Q: What does r2SCAN give for NiMoTiHf in P4mm, No. 99?
A: The shortest Ti–Mo distance is 2.68 angstrom, the shortest Ti–Ni distance is 2.72 angstrom and the shortest Hf–Ni distance is 2.74 angstrom.

Task: estimate the r2SCAN result for InAg4Sr2Ge3 in P-4m2, No. 115.
Answer: shortest Ag–Ge distance 2.57 angstrom, shortest Ag–In distance 2.77 angstrom and shortest Sr–Ge distance 3.38 angstrom

Q: What does r2SCAN give for Pd3NiTi3As4 in Pm, No. 6?
A: The shortest Ni–As distance is 2.36 angstrom, the shortest Pd–As distance is 2.42 angstrom and the shortest Ti–As distance is 2.54 angstrom.

Q: What does r²SCAN+rVV10 give for Y6ZnBi2 in P-62m?
A: The shortest Y–Zn distance is 2.93 angstrom and the shortest Y–Bi distance is 3.22 angstrom.

Q: What does r2SCAN give for LiTiSnP3O12 in R3c, No. 161?
A: The shortest P–O distance is 1.52 angstrom, the shortest Ti–O distance is 1.91 angstrom, the shortest Sn–O distance is 1.99 angstrom and the shortest Li–O distance is 2.16 angstrom.

Q: What does r²SCAN+rVV10 give for Sn4CaSe5 in Immm, No. 71?
A: The shortest Ca–Se distance is 2.96 angstrom and the shortest Sn–Se distance is 2.99 angstrom.

Q: What does r2SCAN give for Nb5Si in Cmmm?
A: The nearest-neighbour Nb–Nb distance is 2.77 angstrom and the shortest Nb–Si distance is 2.79 angstrom.

Q: What does r²SCAN+rVV10 give for C12H10N4O6 in C2/c, No. 15?
A: The shortest C–H distance is 1.08 angstrom, the shortest O–N distance is 1.22 angstrom and the nearest-neighbour C–C distance is 1.37 angstrom.

Task: estimate the r²SCAN+U result for SrCrP2O8 in P-1, No. 2.
Answer: shortest P–O distance 1.50 angstrom, shortest Cr–O distance 1.81 angstrom and shortest Sr–O distance 2.39 angstrom

Q: What does r²SCAN+rVV10 give for Hg3SnTe2F6 in C2/m?
A: The shortest Sn–F distance is 1.98 angstrom and the shortest Hg–Te distance is 2.66 angstrom.

Task: estimate the r²SCAN+U result for CuPbCa2F8 in P-1, No. 2.
Answer: shortest Cu–F distance 1.89 angstrom, shortest Ca–F distance 2.26 angstrom and shortest Pb–F distance 2.41 angstrom

Task: estimate the r2SCAN result for AlCo2Y2 in C2/c, No. 15.
Answer: nearest-neighbour Co–Co distance 2.27 angstrom, shortest Co–Al distance 2.54 angstrom and shortest Y–Co distance 2.87 angstrom

Task: estimate the r²SCAN+rVV10 result for PaSrRb2Se4 in P2/m, No. 10.
Answer: shortest Pa–Se distance 2.85 angstrom, shortest Sr–Se distance 3.08 angstrom and shortest Rb–Se distance 3.36 angstrom

Task: estimate the r²SCAN+rVV10 result for C13H15ClO in P-1, No. 2.
Answer: shortest C–H distance 1.08 angstrom, shortest C–O distance 1.23 angstrom, nearest-neighbour C–C distance 1.34 angstrom and shortest C–Cl distance 1.73 angstrom

Q: What does r2SCAN give for ZnCu2PdTi in P2_1/m, No. 11?
A: The nearest-neighbour Cu–Cu distance is 2.56 angstrom, the shortest Cu–Zn distance is 2.57 angstrom, the shortest Ti–Cu distance is 2.60 angstrom and the shortest Ti–Pd distance is 2.61 angstrom.

Q: What does r2SCAN give for Ca2PtCuAl4 in Amm2?
A: The shortest Cu–Al distance is 2.49 angstrom, the shortest Pt–Al distance is 2.55 angstrom, the shortest Ca–Cu distance is 2.91 angstrom and the shortest Ca–Pt distance is 2.91 angstrom.

Task: estimate the r2SCAN result for UEuRa2O6 in P2_1/c, No. 14.
Answer: shortest U–O distance 2.13 angstrom, shortest Eu–O distance 2.36 angstrom and shortest Ra–O distance 2.81 angstrom

Q: What does r2SCAN give for TiCaS3 in Pnma, No. 62?
A: The shortest Ti–S distance is 2.42 angstrom and the shortest Ca–S distance is 2.79 angstrom.

Q: What does r2SCAN give for Pt3Hf2Mg2 in R-3m, No. 166?
A: The shortest Hf–Pt distance is 2.71 angstrom and the shortest Mg–Pt distance is 2.72 angstrom.

Q: What does r2SCAN give for Rh3DySi2 in P6/mmm, No. 191?
A: The shortest Rh–Si distance is 2.41 angstrom and the shortest Dy–Si distance is 3.17 angstrom.

Q: What does r²SCAN+rVV10 give for BaCaCdBr6 in P-31c?
A: The shortest Cd–Br distance is 2.78 angstrom, the shortest Ca–Br distance is 2.88 angstrom and the shortest Ba–Br distance is 3.21 angstrom.

Task: estimate the r2SCAN result for MnY2Na3S6 in C2/m, No. 12.
Answer: shortest Mn–S distance 2.41 angstrom, shortest Y–S distance 2.70 angstrom and shortest Na–S distance 2.82 angstrom

Task: estimate the r²SCAN+U result for Sr2CrSbO6 in I4/m.
Answer: shortest Sb–O distance 1.97 angstrom, shortest Cr–O distance 1.99 angstrom and shortest Sr–O distance 2.60 angstrom

Task: estimate the r2SCAN result for Rh2CeAs2 in P4/nmm, No. 129.
Answer: shortest Rh–As distance 2.43 angstrom and shortest Ce–As distance 3.22 angstrom

Q: What does r2SCAN give for KHg(OCN)3 in Pnma?
A: The shortest C–O distance is 1.18 angstrom, the shortest C–N distance is 1.20 angstrom, the shortest Hg–N distance is 2.12 angstrom and the shortest K–O distance is 2.78 angstrom.

Task: estimate the r2SCAN result for OsBa3O6 in P-1, No. 2.
Answer: shortest Os–O distance 1.91 angstrom and shortest Ba–O distance 2.55 angstrom

Q: What does r²SCAN+rVV10 give for ZnRb2AsH in P2_1/m, No. 11?
A: The shortest Zn–H distance is 1.69 angstrom, the shortest Zn–As distance is 2.41 angstrom and the shortest Rb–H distance is 2.89 angstrom.

Task: estimate the r2SCAN result for AuGdBaS3 in Cmcm, No. 63.
Answer: shortest Au–S distance 2.47 angstrom, shortest Gd–S distance 2.80 angstrom and shortest Ba–S distance 3.12 angstrom

Task: estimate the r²SCAN+rVV10 result for AuSe in I4/m, No. 87.
Answer: shortest Au–Se distance 2.49 angstrom

Q: What does r²SCAN+U give for CrUF6 in C2/m?
A: The shortest Cr–F distance is 1.99 angstrom and the shortest U–F distance is 2.14 angstrom.

Q: What does r²SCAN+rVV10 give for Al2PbTe4 in P4/nbm, No. 125?
A: The shortest Al–Te distance is 2.63 angstrom and the shortest Pb–Te distance is 3.44 angstrom.

Task: estimate the r2SCAN result for SnRh6Ti5 in Immm, No. 71.
Answer: shortest Ti–Rh distance 2.60 angstrom and shortest Rh–Sn distance 2.67 angstrom